Crystal & Symmetry & System & Theory & Remark & Result \\
\hline
AlMe2Cl adsorbed on bare GaSb(110) & - & coverage 0.63 per nm², intact & rev-vdW-DF2//r2SCAN+rVV10 & the same calculation in r2SCAN+rVV10 missed its lab check; counts from the monomer, though the vapour can be largely dimers & adsorption energy (negative if bound) -1.17 eV \\
ZnSrSi & P6_3/mmc, no. 194 & after r2SCAN structural relaxation & HSE & - & product ρλ of resistivity and mean free path (constant mean free path, along a) 98.4 ×10⁻¹⁶ Ω m²; product ρλ of resistivity and mean free path (constant mean free path, along c) 331 ×10⁻¹⁶ Ω m²; product ρλ of resistivity and mean free path (constant mean free path, from the conductivity's mean over directions) 128 ×10⁻¹⁶ Ω m² \\
gas-phase electron-impact dissociative ionization e + AlH2(OH) → AlH2⁺ + OH + 2e & - & - & r2SCAN-D4//ωB97X-D3(BJ) & not checked against measurements & thermochemical threshold energy at 0 K 12.62 eV \\
adsorbate-free Al (111) facet & - & N atom (in C6H18HfN3; bonded to 2 C and Hf, and to Al of the surface) of the adsorbed product of the step Hf(NMe2)4 → Hf(NMe2)3* + NMe2*, adsorption density 0.91 nm⁻² & r2SCAN on r2SCAN+rVV10 geometries & the product may have lower forms & Bader charge of N (ground state) -1.45 e; Bader charge of N (with the core hole, counting its charge) -1.31 e; adsorbate's gain of Bader electrons with the core hole (which overstates the charge transfer) 0.58 \\
AlAs & - & Se replacing As, q = +1 & r²SCAN & - & distance from Se to Al (the 4 nearest Al) 2.55 Å; stretching force constant between Se and Al (the 4 nearest Al) 2.8 eV/Å² \\
4H-SiC (P63mc) doped with antimony to 3.0×10²¹ cm⁻³ (6.25% of the carbon sites) & - & neutral dopant in a periodic supercell, hexagonal site with 4 Si neighbors, undoped r2SCAN lattice parameters, 3m site symmetry, without SOC & TASK on r2SCAN geometries & not checked against measurements; another form is close in energy, and other methods may prefer it; the valence band edge is ill-defined & computed mean energy of the majority-spin Sb p level in the gap (above the valence band edge) 1.14 eV; computed bottom of the majority-spin Sb p level in the gap (above the valence band edge) 0.60 eV; computed top of the majority-spin Sb p level in the gap (above the valence band edge) 1.89 eV; filling of the majority-spin Sb p level in the gap 100 %; share on Sb of the majority-spin Sb p level in the gap 42 % \\
conversion of surface-bound cyclo[C(CHCH)CCCHCHCH] to cyclo[C(CHC)CCCHCHCH] by O adatoms, with OH* as co-product, on Mo(321) & - & - & optB88-vdW//rev-vdW-DF2 & not checked against measurements & reaction energy (each species adsorbed separately) 0.25 eV \\
non-crystalline HfO2 layer over a non-crystalline InGa3Zn2O8 underlayer & - & model's 14 Ga atoms bonded to four O in the amorphous InGa3Zn2O8 in a stack & PBEsol on HSE06 geometries & atoms' shifts narrowly missed their lab check; one small model of the interface & mean initial-state Ga 2p binding-energy shift (relative to the mean line inside the amorphous InGa3Zn2O8) -0.14 eV; lowest initial-state Ga 2p binding-energy shift (relative to the mean line inside the amorphous InGa3Zn2O8) -0.63 eV; highest initial-state Ga 2p binding-energy shift (relative to the mean line inside the amorphous InGa3Zn2O8) 0.36 eV \\
amorphous phase of In-Ga-Zn-O with 3:2:1 cation stoichiometry & - & H atom (of a hydroxyl; nearest O at 0.976 and 1.97 Å; its O has Ga at 1.90 Å (which has 4 O), In at 2.21 Å (6 O)) at interstitial H (charge +1; as a hydroxyl; nearest metals Ga at 2.4 Å, Ga at 2.7 Å, In at 2.8 Å, Ga at 3.1 Å and Ga at 3.4 Å) & r²SCAN & such values missed their lab check, which had only other elements; a learned potential made the glass & quadrupole coupling C_Q of ²H 0.262 MHz; field-gradient asymmetry η 0.09 \\
alpha-Al2O3 & R-3c & interstitial H, in its lowest form at each charge & HSE & not checked against measurements & relaxation volume (charge +1, Fermi level at the valence band top) 3.1 Å³; relaxation volume (charge +1, Fermi level at the conduction band bottom) 11.3 Å³; slope of the formation energy with tensile biaxial strain in the (001) plane (charge +1, Fermi level at the valence band top) 21 meV/%; slope of the formation energy with tensile strain under uniaxial stress along [100] (charge +1, Fermi level at the valence band top, minimum over orientations) -23 meV/%; slope of the formation energy with tensile strain under uniaxial stress along [100] (charge +1, Fermi level at the valence band top, maximum over orientations) 30 meV/% \\
asymmetric 41.0° grain boundary (1 -11 7)/(3 -3 1) (Σ57) in fcc Cu & - & - & LAK + Landauer transport & the same calculation in r2SCAN missed its lab check; a lower structure may exist & specific resistance 0.199 fΩ m²; mean electron reflection probability (incident from the (1 -11 7) grain) 19.2 %; mean electron reflection probability (incident from the (3 -3 1) grain) 18.1 %; Landauer conductance per area 0.9389 ×10¹⁵ S/m² \\
a-In-Zn-O (cation ratio In:Zn = 1:5) & - & Zn atom (bonded to 4 O; 3.86 Å from the defect) at an O vacancy holding one H (charge -1; as H on metal; the missing O was bonded to 1 In and 3 Zn; nearest metals Zn at 1.8 Å, Zn at 2.2 Å, In at 2.3 Å, Zn at 2.5 Å and Zn at 3.1 Å) & r²SCAN & such values missed their lab check; a learned potential made the glass; it may ionize in a larger cell; metals trap two of the electrons, and in HSE06 such forms are almost never as stable as charge +1 & quadrupole coupling C_Q of ⁶⁷Zn -21.8 MHz; field-gradient asymmetry η 0.56 \\